Crystal, Space group, System, Method, Remark, "Relaxation volume (charge -1, Fermi level at the valence band top) [Å³]", "Relaxation volume (charge -1, Fermi level at the conduction band bottom) [Å³]"
monoclinic hafnium dioxide, P2_1/c, "nearest-neighbor Nb_Hf–S_O pair, in its lowest form at each charge", HSE, not checked against measurements, 4.8, 4.8